When an ordered monolayer of the amine C18H39N (R-NH2 → RNH2*, R = octadecyl) on bare (110) surface of RuAl (molecules packed at 3.99 per nm², 1 to a cell) is calculated with r2SCAN+rVV10 on rev-vdW-DF2 geometries (remark: this kind of calculation missed its lab check; r2SCAN+rVV10's magnetism here may be an artefact; such changes were mostly too negative), the work function change upon coating is -2.67 eV.
We ran RPBE//r2SCAN+rVV10 on a neutral O atom on P's site in clean GaP(110) (1.25 nm² cell) (remark: r2SCAN+rVV10 missed its lab check; includes a rearrangement of the surface) and found that its subsurface segregation energy from layer 6 to layer 3, negative if favored is -0.07 eV and its segregation energy to the 4th atomic layer from the 6th (negative = energetically favored) is -0.13 eV.
We ran ωB97M-V//ωB97X-D3(BJ) on the gas-phase ligand exchange WHF5 + SiH4 → WH2F4 + SiH3F (remark: not checked against measurements) and found that its enthalpy of reaction at 298 K is -35.9 kJ/mol, its ΔrG(100 °C, 1 bar) is -37.8 kJ/mol, its ΔrG(200 °C, 1 bar) is -38.5 kJ/mol, its ΔrG(300 °C, 1 bar) is -39.2 kJ/mol and its ΔrG(400 °C, 1 bar) is -39.9 kJ/mol.
When [Cd(C₆H₄O₂)₂(H₂O)₂]²⁻(aq) (distorted trigonal bipyramidal, singlet, ligand bound by 3 phenolic O; ligand, in any protonation state: catecholate) is calculated with B3LYP-D4/C-PCM with no outer waters, the r(O–H) for the most positive H is 0.969 angstrom, the zero-point energy is 573.7 kJ/mol and the coordination number of the Cd center is 5.
When a polar Pca2_1 ZrO₂(001) slab between the Ti faces of two TiN(111) electrodes shorted together (8 cation planes thick, rock-salt TiN strained to fit the film, abrupt single-domain model, polarization counted from cubic fluorite, with 1/2 F added for each outermost cation at its top interface, polarized away from the top interface) is calculated with PBEsol with a finer k-mesh on r2SCAN+rVV10 geometries (remark: the same calculation in HSE06 missed its lab check; a band edge is near the Fermi level in r2SCAN+rVV10, so carriers may spill into the film; electrons in the film probably pin an interface's barrier), the electron Schottky barrier height with polarization pointing away from the interface is 0.62 eV, the n-type Schottky barrier with polarisation pointing towards the interface is 0.26 eV, the Schottky barrier for holes ΦBp (P away from the contact) is 3.25 eV and the φBp at the interface where P points from the film into the electrode is 3.61 eV.
When the point defect Os_Zr in baddeleyite (ZrO₂) (charge 0, spin 1, about C1 symmetry, nucleus: Zr with 7 O at 2.06 to 2.33 Å, 3.36 Å from the atom with the most spin) is calculated with PBEsol on HSE06 geometries (remark: not checked against measurements), the ⁹¹Zr quadrupole coupling constant CQ is -26.1 MHz.
When the reaction 4 Al(CH3CH(CH2)CH3)3(g) + TiCpCl3(g) → TiAl(s) + 3 AlCl(g) + 12 CH3C(CH2)CH3(g) + 5/3 CH3CCH(g) + 31/6 H2(g) is calculated with ωB97M-V with measured sublimation enthalpies and rev-vdW-DF2's formation energy of the solid (remark: this method missed its lab check), the ΔrH(298 K) is 14.28 eV.
We ran ωB97M-V//r2SCAN+rVV10 with a CCSD(T) cluster correction on the etch step (*O)2SiF2 + HF(g) + NH3(g) → (*O)SiF3 + *OH + NH3(g) (HF breaking the Si-O back bond, with NH3 as the proton's relay) on hydroxylated α-quartz SiO₂(0001) with 9.7 geminal silanols per nm² (1.44 nm² supercell) (remark: not checked against measurements) and found that its coadsorption energy of the two molecules before reaction (negative = bound) is -1.28 eV, its energy of the separated products relative to the separated reactants is 0.01 eV and its energy of reaction from the isolated reactants to the adsorbed products, without desorption is -0.54 eV.
When the reaction Sc* + 3 F* + NMe3(g) → Sc vacancy + ScF3(NMe3)(g) at a top Sc atom (originally bonded to 5 F) on ScF₃(100) surface at its five-coordinated site (1.62 nm² supercell) is calculated with HSE06-D3(BJ)//r2SCAN+rVV10 (remark: not checked against measurements; includes a rearrangement of the surface; the vacancy's form may be peculiar to r2SCAN+rVV10), the overall reaction energy, normalised to the number of atoms removed is 4.19 eV.
We ran r2SCAN with HSE06 band edges on interstitial W in luzonite Ga3AlAs4 in P-43m (an ordered alloy, with the pure elements as reservoirs) (remark: a lower state may be missing; not checked against measurements) and found that its energy of defect formation with the Fermi level at the gap centre is 4.79 eV and its defect charge state q (EF at midgap) is 1 e.
We ran r2SCAN+rVV10 on NH2 adsorbed on bare amorphous HfO2 (coverage 0.84 per nm², intact) (remark: one small patch, and a learned potential made the glass) and found that its E_def(surface) is 0.28 eV, its adsorbate strain energy (distortion/interaction analysis) is 0.04 eV, its interaction energy (E_int) of the distorted fragments, adsorbate and surface is -2.12 eV, its nonlocal dispersion component of E_ads is -0.15 eV, its adsorption-induced change in zero-point energy is 0.16 eV and its highest harmonic ν̃ of the adsorbate is 3572 cm⁻¹.
When a nearest-neighbor Au_Si–Sn_Si pair in diamond cubic Si (ground-state configuration in each charge state) is calculated with r2SCAN (remark: the spin is unsure), the charge-state transition level (0/+) referenced to the VBM is 0.18 eV, the rate of change with pressure of ET − EV for the (+1/0) level is 0 meV/GPa and the ∂(E_CBM − ε(+1/0))/∂P is -18 meV/GPa.